Computed values

- antipolar orthorhombic (Pbca) ZrO2 co-doped with 3.12 cat.% In and 3.12 cat.% Nb, zero pressure, one Zr30InNbO64 SQS: GGA-PBEsol (remark: not checked against measurements) pseudocubic short-axis length 5.019 Å, intermediate axis length of the pseudocubic unit cell 5.071 Å, longest pseudocubic lattice parameter 5.246 Å